Calculated properties

Task: estimate the r2SCAN meta-GGA result for the recoil ejection of SiCl from the surface of Cl-covered Si0.5Ge0.5(100)(2×1) (two Cl per dimer, one on each atom) (kick 25° from the outward normal at a random open azimuth to the group SiCl as a whole, which has 3 Si-Ge bonds to the surface and whose Si lies 2.03 Å below the highest atom, 1.22 nm² cell at 0 K).
Answer: mean Si–Ge anchoring bond length, pre-kick 2.41 Å, Si-Cl interatomic distance within the group, before the kick 2.04 Å and net Bader charge on the group before the kick 0.29 e